Calculated properties

| Compound | Space group | Case | Theory | Lowest optical phonon frequency at Γ (imaginary shown as negative) [cm^-1] |
|---|---|---|---|---|
| rhombohedral indium monoselenide | - | - | DFT (LDA) | 40.04 |
| AsPTe₃ | C2/m | - | r²SCAN+rVV10 | 37.01 |
| Ni2AuBi | Fm-3m | - | MACE-MPA-0 (machine-learned potential) | 88.07 |
| cubic boron arsenide | F-43m | shear strain of +2.25% between the [001] and [110] directions | GFN1-xTB (tight binding) | 692.4 |
| calcium fluoride | Fm-3m | +1.5% uniaxial strain parallel to [110] | rSCAN | 250.4 |
| Cd₂SnSe₃ | P-3m1 | - | DFT-PBE | 41.60 |
| HfGe₂TaO₈ | C222 | - | MACE-MPA-0 (machine-learned potential) | 70.73 |
| Al₅InN₆ | P31m | +3% equibiaxial strain in (0001) | r²SCAN+D3(BJ)-ATM | 179.3 |
| TaV₂C₃ | P-6m2 | - | DFT-PBE | 94.35 |
| ZnAuInO₄ | R3m | - | MACE-MPA-0 (machine-learned potential) | -122.7 |
| ZnIn₄SnN₆ | Cm | - | SevenNet-0 (machine-learned potential) | 83.51 |
| Ga₃P₂As | P3m1 | +1.5% uniaxial strain parallel to [0001] | PET-OMat-S (machine-learned potential) | 61.84 |